Computed values

rev-vdW-DF2//r2SCAN+rVV10 predicts that HCl-dosed β-Si3N4(0001) with 6.0 nm⁻² OH and 6.0 nm⁻² NH, at HCl coverage 5.3 nm⁻² (1.50 nm^2 surface supercell) (remark: a rebuilt layer, which a real surface needn't reach; the starting surface has a lower form) has a change in vacuum level on surface modification, aligned to the potential in the slab interior of 0.50 eV.

r2SCAN+rVV10 gives the initially clean (1-102) facet of α-phase Al2O3 with HF adsorbed to a surface density of 8.2 × 10¹⁴ molecules/cm² (1.22 nm^2 surface supercell) a change in vacuum level on surface modification, aligned to the potential in the slab interior of 2.50 eV.